First-principles data

We ran r2SCAN meta-GGA on S1 Zn1 [R3m] (same cell size and shape as ZnSe) and found that its mean distance to the nearest neighbour is 2.452 Å and its mean distance from the S site to its 4 nearest neighbours is 2.454 Å.